Calculated properties

Within rev-vdW-DF2, CH2C(O)CHC(CH2)O* + O* -> CH2C(O)CHC(CH)O* + OH* on Rh (100) (remark: this method missed its lab check) is found to have a ΔE‡ from the separately adsorbed reactants of 1.25 eV. the reaction MoO2Cl2* + H* → MoO2Cl* + HCl* on Si-terminated tetragonal MoSi2(112) precovered with 7.3 H per nm² (1.24 nm² cell) was studied in r2SCAN+rVV10//rev-vdW-DF2 (remark: the same calculation in rev-vdW-DF2 missed its lab check on clean surfaces' barriers; the surface itself rearranges; the layer rearranges into a higher form than its reference, and a lower one may exist; an adsorbed state may be short-lived; it may split as it lands; the barrier may be far too high, as the path may not begin at the reactant's lowest pose), where its ΔE‡ from the separately adsorbed reactants equals 3.19 eV.